Computed values

- orthorhombic tridymite (SiO2) (C222_1), +1.8% shear strain between [001] and [100]: GGA-PBEsol (remark: doubtful) direction-averaged hole mass mh (harmonic mean) 2.400 mₑ